compound; symmetry; system; theory; N_unpaired (q = +1); N_unpaired (q = 0); N_unpaired (q = -1)
MgSn(BO3)2; R-3; Si incorporated on the B sublattice; r2SCAN with HSE06 band edges; 0.00; 1; 0.00
strontium orthogermanate; Fddd; La incorporated on the Sr sublattice; r2SCAN with HSE06 band edges; 0.00; 1; 0.00